Simulation summary

We ran DFT (r2SCAN) on LaNi2Sn2(103) [I4/mmm] (Ni termination above Sn) and found that its direction-averaged surface stress (tensile positive) is -0.4 N/m.

We ran r2SCAN+rVV10 on TlBiHg2Br8 [P-1] and found that its overall nucleus-to-nucleus thickness of the 2D sheet is 4.05 Å, its interlayer d-spacing of the bulk is 6.21 Å and its d_min (interlayer, atom to atom) is 3.12 Å.